First-principles data

dissociation of adsorbed CH₃CHCH₂ into adsorbed CH₃CHCH and H on the Co/Si-terminated CoSi₂(110) surface | harmonic transition-state theory on r2SCAN+rVV10//rev-vdW-DF2 (remark: the same calculation in rev-vdW-DF2 missed its lab check on barriers; the barrier may be too low, as DFT didn't follow the whole path) | lg(k_fwd/s⁻¹) at 200 °C: 3.3 | lg(k_fwd/s⁻¹) at 300 °C: 4.9 | lg(k_fwd/s⁻¹) at 400 °C: 6.1 | log10 of the reverse rate coefficient in s⁻¹ per surface site at 300 °C, for unit coverages of the reacting species: 4.3 | log10 of the reaction probability per incident gas molecule at 300 °C: -0.3
parallel bilayer of WSi2N4 midway between AbBcBbA BcCaCcB and AbBcBbA CaAbAaC stacking, stacking listed bottom to top, anions in uppercase | optB86b-vdW (remark: not checked against measurements; sensitive to the choice of valence shells) | energy relative to AbBcBbA BcCaCcB stacking: 11.82 meV per unit cell | interlayer distance between facing atomic planes: 3.073 angstrom
bare (0001)-oriented ruthenium surface, O atom (in CO; bonded to C; one of 2 alike) of reacted Cr(CO)6 (split into C4CrO4 (on Ru) and 2 × CO (on Ru)), surface coverage 0.99 nm⁻² | r2SCAN ΔSCF on r2SCAN+rVV10 geometries (remark: not checked against measurements; other products may be lower) | O 1s BE shift (after adding the work function of the surface without adsorbates, reference: O attached to C in Cr(CO)₆ vapor): -4.61 eV | initial-state contribution to the O 1s core-level shift relative to O bonded to C in gas-phase Cr(CO)₆, with the work function of the adsorbate-free surface added: -1.29 eV | final-state component ΔE_final of the O 1s shift from O bonded to C in Cr(CO)₆ gas, after addition of the work function of the surface without adsorbate: -3.32 eV
Ni2Al3 (P-3m1), Mg on Al's site, the 1a Al site | RPBE + defect scattering theory (remark: not checked against measurements) | isotropic average of the dilute-limit defect resistivity per at.%: 1.78 μΩ cm per at.%
interstitial H in amorphous InGaZnO4 of low density (4.75 g/cm³), 168-atom sample no. 5, Fermi level at the conduction band minimum, against ½H2 | HSE06 (relaxed in HSE06) (remark: a learned potential made the glass; the activation energy is too high, to judge by measurements) | ΔEf(min) + ΔEm(long-range) for charge state +1: 0.78 eV
amorphous Si₂N₂O (1.7 NH₂/nm², 3.4 OH/nm², 3.4 NH/nm²), reaction O-H* + MoF6 → O-MoF5* + HF, cell footprint 1.18 nm² | r2SCAN+rVV10 (remark: its edge-sharing tetrahedra may be unusually reactive; one patch of a glass that a learned potential made; the slab has a lower form) | d_Mo-O (new bond, product state): 1.81 angstrom
electron-impact ion-pair formation from gas-phase InO(OH) giving In(OH)⁺ and O⁻ | ωB97M-V//ωB97X-D3(BJ) (remark: not checked against measurements) | thermochemical reaction threshold ΔE(0 K): 9.86 eV
α-quartz SiO2(10-10) with 7.6 vicinal silanols per nm² | r2SCAN on r2SCAN+rVV10 geometries | ε∞,⊥ (thin-slab center, field along the surface normal): 2.4
gas-phase reaction TaF4(OEt) → TaF4 + OEt | a collision-limit estimate on r2SCAN-D4//PBE0-D3(BJ) (remark: not checked against measurements) | upper bound on log10(k∞/s⁻¹) at 200 °C: -28.1 | upper bound on log10(k∞/s⁻¹) at 300 °C: -19.7 | upper bound on log10(k∞/s⁻¹) at 400 °C: -13.9
interstitial F at the coincidence interface of Si-terminated CoSi2(111) with two sheets of graphene, solute coverage of one atom per 1.10 nm², surface unit cells matched 3:7, relative rotation 10.9°, 0.1% and 0.1% strain on graphene | rev-vdW-DF2 (remark: the same calculation in r2SCAN missed its lab check; an idealized interface, with no sites tried inside the graphene) | change in ideal cleavage energy per impurity atom with the impurity staying on graphene (Rice–Wang, negative if weakening): 2.51 eV
a-InGaZnO (In:Ga:Zn = 5:1:3), In atom (bonded to 6 O; 3.94 Å from the defect) at an O vacancy (charge +2; the missing O was bonded to 3 In and 1 Zn; nearest metals In at 2.3 Å, In at 2.3 Å, Zn at 2.6 Å, In at 2.6 Å and In at 3.7 Å) | r²SCAN (remark: such values missed their lab check, which had only other elements; a learned potential made the glass) | ¹¹⁵In C_Q: 200 MHz | EFG asymmetry parameter η: 0.82
the first transition state in the aqueous cleavage of the Al-O bond of Al(OH)2(H2O)-OAl(OH)2(H2O) (a cluster model of Al2O3) by H3PO4, 3 further explicit waters, etchant at 1 mol/L, a path on which the metal first binds the new group; at this point: Al-O forms | ωB97M-V/SMD//B3LYP-D4 | WBI(Al–O_leaving): 0.48 | intrinsic atomic orbital partial charge on the central aluminum atom: 1.57 e | IAO partial charge of the leaving oxygen atom: -0.92 e | WBI of the forming Al–O bond: 0.11
rearranged model of F-containing a-HfO₂ with O replaced at an areal density of 3.3 nm⁻² by 2 F per O, reaction O(surface) + F2(g) → 2 F(surface) + 1/2 O2(g), simulation cell with a 1.20 nm² cross-section parallel to the surface | r2SCAN+rVV10 (remark: not checked against measurements; a rebuilt layer, which a real surface needn't reach; one patch of a glass that a learned potential made; the slab may be too thin) | average reaction energy from zero to this coverage: -4.83 eV
polar orthorhombic HfO₂ (space group 29) with cation-site Ca at 3.12% and compensating O vacancies on 1.56% of the O sublattice, epitaxial constraint: polar phase (001), biaxial strain -2%, orientation of lowest energy for this phase, 1 SQS, Hf₃₁CaO₆₃ | GGA-PBEsol (remark: not checked against measurements) | pseudocubic short-axis length: 4.921 angstrom | intermediate pseudocubic lattice constant: 5.128 angstrom | largest pseudocubic lattice parameter: 5.254 angstrom
isolated neutral Cl–Sb atom pair, lowest state found, E(AB) − E(A) − E(B) | scalar-relativistic LDA (remark: not checked against measurements) | interaction energy at a separation of 0.25 Å: 9052.7 eV | interaction energy at a separation of 0.3 Å: 6041.7 eV | interaction energy at a separation of 0.35 Å: 4106.0 eV | interaction energy at a separation of 0.4 Å: 2879.2 eV | interaction energy at a separation of 0.45 Å: 2088.7 eV | interaction energy at a separation of 0.5 Å: 1559.5 eV
the gas-phase ion-pair formation e⁻ + YI2(OH) → YI2⁺ + OH⁻ + e⁻ | PBE0-D3(BJ)//ωB97X-D3(BJ) (remark: not checked against measurements) | thermochemical reaction threshold ΔE(0 K): 10.31 eV
the reaction TiI4* → TiI3* + I* on Si-terminated C54-TiSi2(111) | RPBE//rev-vdW-DF2 (remark: this method puts whole depositions too far uphill) | reaction energy with each species adsorbed separately: -0.59 eV
one Al atom on free-standing monolayer h-BN with a divacancy | RPBE on r2SCAN+rVV10 geometries (remark: the same calculation in r2SCAN+rVV10 missed its lab check) | E_bind at the most favourable binding site, free-atom reference, positive when bound: 7.00 eV | energy at the most stable site relative to an adatom on the pristine sheet: -7.04 eV
Au (Fm-3m), free-standing 1.91 nm thick (111) film, 8 atomic layers | RPBE on rescaled r2SCAN geometries (remark: not checked against measurements) | E − E_bulk per atom at 0 K: 0.061 eV atom⁻¹ | (E − E_bulk)/A at 0 K (A the nominal surface area): 0.51 J/m^2
complex of one oxygen vacancy and 2 hydrogen atoms near the a-HfO₂/a-InGaZnO₄ interface, d_int = 0.0 Å (in a-HfO₂, from interface #1) | r²SCAN (remark: one site in one model; one charge is only metastable; the glass itself may hold the carrier; the passivant doesn't stay bonded at the defect; includes a wider rearrangement of the stack; its depth differs with its charge; the same calculation in HSE06 missed its lab check) | +4/+2 trap level above the valence band edge of amorphous InGaZnO₄: 2.44 eV
prereaction complex for gas-phase formation of Ru(SiH₂Cl)Cl(CO)₄ from Ru(CO)₄ and SiH₂Cl₂ by oxidative addition (OA), singlet state | ωB97X-D3(BJ) | S − S(separated reactants) at 298 K and 1 bar: -161.3 J/(mol K) | Hirshfeld partial charge summed over the first reactant's atoms: -0.10 e
loss of one F atom from adsorbed MoOF₄ to the Mo(111) surface, leaving MoOF₃* and F* | RPBE//rev-vdW-DF2 (remark: this method puts whole depositions too far uphill) | reaction energy with each species adsorbed separately: -1.23 eV
isolated neutral N–Nb atom pair, lowest state found, E(AB) − E(A) − E(B) | scalar-relativistic r2SCAN (remark: not checked against measurements) | interaction energy at a separation of 0.45 Å: 813.9 eV | interaction energy at a separation of 0.5 Å: 604.8 eV | interaction energy at a separation of 0.6 Å: 347.6 eV | interaction energy at a separation of 0.7 Å: 200.3 eV | interaction energy at a separation of 0.8 Å: 112.8 eV | interaction energy at a separation of 0.9 Å: 61.91 eV
gold cluster (n = 3) on a bare TiN(111) substrate with an titanium-terminated surface, non-reacted adsorption configuration | RPBE (remark: the same calculation in r2SCAN+rVV10 missed its lab check; the program warned about an electronic state; the slab's magnetism may be an artefact) | energy of the heaped or upright form less the flat-lying form: 1.46 eV
Mo₂N (dimolybdenum nitride) (I4₁/amd, tetragonal), diffusion of interstitial silver | optB86b-vdW on r2SCAN geometries (remark: not checked against measurements; the host's order may not be its lowest; the perfect host can distort, which makes this less sure; a lower, rearranged form of the interstitial may be missing) | activation energy for migration in three dimensions: 2.25 eV | E_sol of Ag at the highest saddle point (μ_Ag = E_bulk): 7.72 eV
indium zinc oxide (amorphous, 1 In per 5 Zn), Zn atom (bonded to 4 O at 1.93 to 2.05 Å) (the highest in coupling of 3 such), undefected host, quenched structure no. 2 | HSE06 on r2SCAN geometries (remark: such values missed their lab check; a learned potential made the glass; the sign means little, as η is near 1) | ⁶⁷Zn quadrupolar coupling constant C_Q: 25.5 MHz
gas-phase dissociative ionization e⁻ + CuCp(PF3) → CuCp⁺ + PF3 + 2 e⁻ | r2SCAN-D4//ωB97X-D3(BJ) (remark: not checked against measurements) | thermochemical reaction threshold ΔE(0 K): 9.73 eV
β-silicon nitride (P6₃/m, hexagonal), phosphorus-hydrogen pair (P_Si–Hᵢ), charge -2, atom: N with 1 H at 1.02 Å and 2 Si at 1.69 Å, 1.0 Å from the defect | r2SCAN ΔSCF (remark: such values missed their lab check) | N 1s core-level shift relative to the same site in the perfect crystal: -1.14 eV | N 1s core-level shift with respect to the site-averaged pristine bulk value: -1.44 eV | initial-state N 1s binding-energy shift with respect to the corresponding site in the pristine crystal: -1.39 eV | ΔEB(N 1s) due to final-state effects (vs. the same site in the pristine host): 0.25 eV
polar orthorhombic (Pca21) ZrO2 with N on 3.12% of the anion sites and H on 3.12% of the anion sites, stress-free, Zr32O60N2H2 cell, single domain, axis 1 the long one and 3 along the polarization as counted from fluorite | r²SCAN (remark: not checked against measurements) | elastic modulus C44: 81 GPa | elastic modulus C55: 81 GPa | elastic modulus C66: 114 GPa
loss of one H atom from adsorbed CH₃C(C)CH₂ to the Rh(111) surface, leaving CH₃C(C)CH* and H* | rev-vdW-DF2 (remark: not checked against measurements) | reaction energy with each species adsorbed separately: -0.02 eV
wurtzite AlN co-doped with Be (25% of cation sites) and Sn (25% of cation sites), unstressed, disorder represented by a single Al₂₄Be₁₂Sn₁₂N₄₈ quasirandom cell | r2SCAN+rVV10 | average Bader charge per Al atom: 2.49 e | average Bader charge per Be atom: 1.73 e | average Bader charge per Sn atom: 2.03 e | average Bader charge per N atom: -2.19 e
the reaction AlH(CH3)F* → Al(CH3)F* + H* on Al-terminated RuAl(100) | optB88-vdW//rev-vdW-DF2 (remark: this method puts whole depositions too far uphill) | reaction energy with each species adsorbed separately: 0.77 eV